DFT results

GGA-PBEsol run on TaNbWMo, (110) film, about 9 Å thick finished: DOS within ~0.2 eV of EF = 0.886 states/eV per atom
HSE06 run on Cu2ZnGeTe4 in I-4, Cd substituting for Zn, 1 in 4 finished: substitutional energy = 0.20 eV
r2SCAN+D3(BJ)-ATM run on A15 trimolybdenum silicide finished: DOS within ~0.4 eV of EF = 0.459 states/eV per atom
HSE06 run on BaIn2Te4 in P4/nbm, (101)-oriented surface, thickness t = 5.4 Å finished: ionization potential (IP) = 5.65 eV
r²SCAN run on ZrTi3NbN5 in R3m, neutral Ti vacancy (site 3 of 3), 40-atom cell (remark: doubtful: the cells may differ in a second way, such as a distortion that only some of them made, so their differences needn't come from the stated change) finished: maximum atomic displacement in the host lattice = 0.152 Å
r2SCAN+SOC run on TiNbAlN in P-6m2, neutral Ti interstitial, 32-atom cell finished: DOS within ~0.4 eV of EF = 0.478 states/eV per atom
HSE06 run on CaMn2NAs in Cmcm, neutral N vacancy, 30-atom cell finished: theoretical widest band gap in the vicinity of the Fermi level = 1.233 eV, theoretical electronic gap between occupied and empty levels = 0.000 eV
B3LYP run on GaAl4As2Sb3 in P1 finished: theoretical widest band gap in the vicinity of the Fermi level = 1.758 eV, theoretical electronic gap between occupied and empty levels = 1.758 eV